- SrAg2GeSe2S2 (C2): DFT (r2SCAN) ε(0) 14.1
- NH4LiPO3F (P21/c): r2SCAN+rVV10 mass-specific isochoric heat capacity at 298 K 1.13 J/(g K)